DFT results

compound; space group; system; method; result
AlSiP3 (001); Pnma; 9.1 Å film; HSE12s; calculated band gap 0.7 eV
LaAuS2; Pc; Te substituting for S (next to 2 Au), 1 in 16; HSE06; substitution energy 0.8 eV